[r2SCAN] MnRh2Ir in I4/mmm: principal EFG component Vzz at the Mn site = 0.23 ×10²¹ V/m², magnitude of e²qQ/h at the Mn site = 1.80 MHz, highest nuclear quadrupole resonance frequency of manganese = 0.540 MHz
[r2SCAN] orthorhombic BaPt₂Zn₅ in Immm, #71: principal EFG component Vzz at the Pt site = 4.47 ×10²¹ V/m², EFG asymmetry parameter η at the Pt site = 0.05
[r2SCAN] orthorhombic Nb₂Rh₃Pt in Cmmm, #65: principal EFG component Vzz at the Pt site = 5.55 ×10²¹ V/m², EFG asymmetry parameter η at the Pt site = 0.22
[r2SCAN] Y2Pd5Pt in Pbam: principal EFG component Vzz at the Pt site = -19.7 ×10²¹ V/m², EFG asymmetry parameter η at the Pt site = 0.01